DFT results

With PBEsol ΔSCF on r2SCAN+rVV10 geometries, we obtain for a surface Al atom (bonded to 3 O and Cl, and to N of the adsorbate; 1.9 Å below the adsorbate-free surface's top heavy atom) beside the adsorbed product of the step O-H* + SiH2(NEt2)2 → O-SiH2(NEt2)* + HNEt2 on chlorinated alpha-Al₂O₃ (0001) with 5.1 terminal Cl per nm² plus 5.1 bridging OH per nm² (areal coverage of 0.73 per square nanometer) (remark: its lab check passed, but had no case like this; its calibration, in a metal, may not carry over; the product may have lower forms) an Al 2p3/2 binding energy (referenced to the vacuum level of the adsorbate-free surface, calibrated to one measured line) of 80.69 eV. With PBEsol ΔSCF on r2SCAN+rVV10 geometries, we obtain for a surface Al atom (bonded to 3 N and F; 1.8 Å below the adsorbate-free surface's top heavy atom; Al-N 1.87 to 1.93 Å, Al-F 1.91 Å) beside intact adsorbed Hf(NMe2)4 on AlN(0001), with three F for every four top Al atoms (coverage 1.00 per nm²) (remark: its lab check passed, but had no case like this; the slab has an unscreened polarization field; partly dissociated, with a bond stretched by over 18%; the slab's own field lowers the top's lines by roughly 0.55 eV against the substrate's; its calibration, in a metal, may not carry over; a bond of the surface opens) an Al 2p3/2 binding energy (referenced to the vacuum level of the adsorbate-free surface, calibrated to one measured line) of 80.56 eV. With PBEsol ΔSCF on r2SCAN+rVV10 geometries, we obtain for a surface Al atom (bonded to H and 6 Al; 0.3 Å above the adsorbate-free surface's top heavy atom) beside the adsorbed product of the step H2 → H* + H* (H2 dissociates at a bond to H) on bare Al(111) (coverage 0.91 per nm²) (remark: its lab check passed, but had no case like this; the product may have lower forms) an Al 2p3/2 BE (vs. EF, one-point calibration to experiment) of 72.63 eV and a ΔBE(Al 2p3/2) vs. the substrate peak of -0.01 eV.